| compound | space group | method | remark | result | measured |
|---|---|---|---|---|---|
| Nb2LiNaO6 | P-31c | HSE06 | - | computed minimum direct band gap 5.60 eV | - |
| NaNO3 | R32 | r2SCAN | - | heat of formation -0.98 eV/atom | NaNO3 (R-3c): formation enthalpy = -467 kJ/mol (298 K) |
| cubic BaSnO3 | Pm-3m | r2SCAN, averaged at 300 K | - | average effective mass of holes 1.94 m_e | - |
| AuSrGe3 | I4mm | r2SCAN | - | heat of formation -0.41 eV/atom | - |
| LiBTe2 | I-42d | r2SCAN+rVV10 | - | computed band-gap energy 1.48 eV | - |
| Mn2ThSiAs4 | I-42m | r2SCAN | - | V/N 21.9 A^3/atom | - |
| La3PSe3 | Pm-3m | DD-r2SCANH with spin-orbit coupling | - | DD-r2SCANH minimum direct gap minus fundamental gap 0.29 eV | - |
| LiPdGa2 | Fm-3m | r2SCAN | - | crystallographic density Dx 7.37 g cm⁻³; E_compound − E_competing phases 8 meV per atom; atomisation energy per atom 3.36 eV/atom; DOS at the Fermi level 0.20 per eV per atom | - |
| NaI3Br3 | Cm | r2SCAN+rVV10 | - | magnetic moment per atom 0.00 μB/atom | - |
| PbHgY | P-62m | r2SCAN | - | V/N 26.8 A^3/atom | - |
| Sc2Y3Ge3 | P63/mcm | r2SCAN | the magnetic order is undecided | magnetic moment per atom 0.09 μB/atom | - |
| AlCaSi | P63/mmc | r2SCAN | - | crystallographic density Dx 2.38 g cm⁻³; atomisation energy per atom 3.89 eV/atom; DOS at the Fermi level 0.352 per eV per atom | - |